Simulation summary

At the RPBE//rev-vdW-DF2 level, SiHCl$_2$ on the Si-terminated tetragonal WSi$_2$(112) surface at an initial Br coverage of 6.4 atoms/nm² (surface cell area 1.24 nm²) (remark: the same calculation in rev-vdW-DF2 missed its lab check on clean surfaces; the surface itself rearranges; the layer rearranges into a higher form than its reference, and a lower one may exist; an adsorbed state may be short-lived; the layer has a lower arrangement that the search missed) shows a change in adsorbate binding energy from the clean surface (positive = weakened, negative = strengthened) of 1.90 eV.

At the hybrid DFT (HSE06) level, C on Hf's site near the interface of monoclinic HfO2(001) on amorphous SiO2 (0.4 Å into the monoclinic HfO2 from interface 2, at a site bonded to 7 O) (remark: one site in one model) shows a net spin moment of the cell at charge -1 of 1 μB, a C–O bond length, the shortest bond of the C atom, in charge state -1 of 1.237 Å, a net atomic charge on the C atom from IAO population analysis, charge state -1 of 0.78 e and a Hirshfeld spin moment of the Hf atom carrying the most spin, charge state -1 of 0.44 μB.

At the DD-PBE0 on r2SCAN+rVV10 geometries level, Sr-substituted rocksalt CaO (1 Sr_Ca per 16-f.u. cell) (stress-free, space group Im-3m) (remark: not checked against measurements) shows a computed energy band gap of 6.11 eV.

At the r2SCAN+rVV10 level, the ligand transfer F* + Si(CH3)4 → CH3* + SiF(CH3)3, which hands CH3 to a top Ga atom (originally bonded to 5 F) on amorphous GaF$_3$ model (1.39 nm² surface cell) (remark: one site of one small amorphous model) shows a r(C-Ga) at the TS, bond formed of 2.00 Å, a r(Si-F) at the TS, bond formed of 2.26 Å, a silicon-carbon distance in the transition-state geometry, for the bond that breaks of 2.57 Å and a lower bound on the imaginary-mode wavenumber of the transition state of 104 cm^-1.